The (100) face of Na4PdPtAs4 [C2/m, monoclinic] (6.8 Å thick layer) was studied in PW91, where its E_vac − E_F equals 2.1 eV.